Simulation summary

## monoclinic indium gallium zinc oxide (InGaZnO4) (space group #10), complex of a W-on-In substitution and an In vacancy defect, Ga and Zn ordered in rows, charge 0, on the In site with 6 O at 2.15 to 2.21 Å and the In site with 6 O at 2.17 to 2.23 Å
DFT-r2SCAN results
remark: such values missed their lab check
initial-state chemical shift of the oxygen 1s binding energy for one atom 3.6 Å from the centre of the defect, referenced to the perfect lattice: 0.02 eV
initial-state ΔEB(O 1s), defective minus perfect crystal, for a single atom 3.8 Å from the defect centre (lower signed value of 2 site types there): -1.27 eV
O 1s BE(defective) − BE(pristine), initial state only, single atom, higher-valued of 2 kinds of site at 3.8 Å from the defect centre: -1.04 eV

## alpha-cristobalite SiO2 (101) surface, single silanol coverage 4.9 /nm², reaction O-H* + Hf(NEtMe)4 → O-Hf(NEtMe)3* + HNEtMe (first ligand exchange), 1.63 nm² cell
r2SCAN+rVV10 results
remark: not checked against measurements
adsorption energy before reaction (negative if bound): -1.25 eV
E_rxn at the most stable site found (separated products vs. separated reactants): -2.04 eV